{"formula": "Sc₆Sn₂SiTe₃", "sg": "C2/m, #12", "case": "external pressure of 2 GPa", "xc": "r²SCAN", "longest distance from Sn to its first shell of neighbours [Å]": 2.864, "change in volume [%]": -2.886}
{"formula": "SnPb₃F₄Br₄", "sg": "Cm, #8", "case": "uniaxial strain ε = +0.8% along [010]", "xc": "rVV10", "longest distance from Sn to its first shell of neighbours [Å]": 2.353, "mean transverse strain [%]": -0.282}
{"formula": "ordered Sn₀.₅Ge₀.₅", "sg": "Pmma, #51", "case": "external pressure of 6 GPa", "xc": "r²SCAN", "longest distance from Sn to its first shell of neighbours [Å]": 2.709, "change in volume [%]": -8.699}
{"formula": "MnCo₂Sn₃", "sg": "Cmmm, #65", "xc": "r²SCAN", "longest distance from Sn to its first shell of neighbours [Å]": 3.190}
{"formula": "IrSnTe4", "sg": "C2/m", "case": "+4.5% uniaxial strain along [001]", "xc": "r²SCAN", "longest distance from Sn to its first shell of neighbours [Å]": 3.024, "mean transverse strain [%]": -1.436}
{"formula": "Sn₂Ge₂SSe₃", "sg": "Pm, #6", "case": "ε_biax = +2% in the (001) plane", "xc": "r²SCAN+rVV10", "longest distance from Sn to its first shell of neighbours [Å]": 2.756, "strain normal to the (001) plane [%]": -1.212}
{"formula": "Pb2GeSn", "sg": "Pmm2", "case": "at 4.5 GPa", "xc": "r²SCAN", "longest distance from Sn to its first shell of neighbours [Å]": 2.805, "change in volume [%]": -9.038}
{"formula": "SnTiO₃", "sg": "P2₁/m, #11", "case": "ε_biax = -1.2% in the (010) plane", "xc": "r²SCAN+rVV10", "longest distance from Sn to its first shell of neighbours [Å]": 2.252, "strain normal to the (010) plane [%]": 0.593}
{"formula": "HfSnS₂Se₂", "sg": "Cm, #8", "case": "uniaxial strain ε = -1.5% along [001]", "xc": "r²SCAN+D3(BJ)", "longest distance from Sn to its first shell of neighbours [Å]": 2.678, "mean transverse strain [%]": 0.370}
{"formula": "ordered Sn₀.₂₅Si₀.₇₅", "sg": "Pmmn, #59", "xc": "HSE", "longest distance from Sn to its first shell of neighbours [Å]": 2.602}
{"formula": "wurtzite-kesterite Ag₂ZnSnS₄", "case": "ε_biax = -0.75% in the (001) plane", "xc": "HSE", "longest distance from Sn to its first shell of neighbours [Å]": 2.408, "strain normal to the (001) plane [%]": 0.808}
{"formula": "ZnCdSn₃O₈", "sg": "Cm, #8", "case": "uniaxial strain ε = +1.5% along [010]", "xc": "r²SCAN", "longest distance from Sn to its first shell of neighbours [Å]": 2.124, "mean transverse strain [%]": -0.411}
{"formula": "Ag₅Sn", "sg": "C2, #5", "case": "ε_biax = -3% in the (100) plane", "xc": "r²SCAN", "longest distance from Sn to its first shell of neighbours [Å]": 3.033, "strain normal to the (100) plane [%]": 4.094}
{"formula": "SnGe4Si", "sg": "Imm2", "xc": "HSE", "longest distance from Sn to its first shell of neighbours [Å]": 2.602}
{"formula": "Sn₂ZrF₈", "sg": "C2/m, #12", "case": "ε_biax = +2.4% in the (001) plane", "xc": "rVV10", "longest distance from Sn to its first shell of neighbours [Å]": 2.498, "strain normal to the (001) plane [%]": -3.244}
{"formula": "Ca₂Sn₃O₈", "sg": "C2/m, #12", "case": "uniaxial strain ε = +2% along [010]", "xc": "r²SCAN", "longest distance from Sn to its first shell of neighbours [Å]": 2.186, "mean transverse strain [%]": -0.614}